Computed values

Ho2In6PdTl2 (space group P4/mmm, #123)
functional: r²SCAN
V/N: 24.0 Å3/atom

LaNb2O6 (space group C2/m), (10-1) surface
functional: r²SCAN
remark: perhaps lowered by a distortion
E_surf: 0.71 J m-2

HfO4Sn (space group Cmmm, #65)
functional: HSE
largest principal value of the lattice thermal conductivity tensor at room temperature (HSE06, phonon BTE): 47.83 W/m·K

KGdS4 (space group P4/nbm), temperature: 300
functional: HSE
remark: without scattering by spins
largest principal value of the lattice thermal conductivity tensor at room temperature (HSE06, phonon BTE): 4.18 W/m·K
average isotopically pure lattice thermal conductivity at room temperature (BTE, HSE06): 3.31 W/m·K
phonon thermal conductivity along a at room temperature from the BTE with HSE06 force constants: 4.18 W/m·K
bb component of the lattice thermal conductivity tensor at room temperature (BTE with HSE06 force constants): 4.18 W/m·K
lattice part of the thermal conductivity parallel to c at room temperature (Boltzmann transport theory, HSE06 hybrid DFT): 1.51 W/m·K

S4SiSr2 (space group P21, #4)
functional: r2SCAN+rVV10
bulk elastic modulus: 39 GPa

KSn (space group I41/acd, #142)
functional: r²SCAN
bulk elastic modulus: 15 GPa

Bi4Na2O7 (space group P-1, #2)
functional: r2SCAN+rVV10
V/N: 18.4 Å3/atom

(311) columbite magnesium niobate surface
functional: r²SCAN
E_surf: 1.09 J m-2

CoOsS4 (space group P21/c)
functional: r²SCAN
maximum atomic magnetic moment μ_max: 1.18 μB
saturation magnetization: 0.13 T
absolute DOS spin polarization at EF: 97 %
energetic preference for ferromagnetism over the lowest-lying alternative ordering: 29 meV per magnetic atom

AgInSeS (space group I212121)
functional: an optimally tuned hybrid (PBE-based)
tuned short-range exact-exchange mixing parameter: 30.4 %
spread of the Wannier function used for tuning: 2.47 Å²

BaO12Sr3Zr4 (space group P4/mmm, #123)
functional: r2SCANh, of the electrons alone, at long wavelengths
refractive index anisotropy (Δn): 0.000
real part of the refractive index: 2.021

BaLi2Mg2Si2 (space group R-3m, #166)
functional: r2SCAN+rVV10
modulus of rigidity (G): 35 GPa
Young's modulus: 83 GPa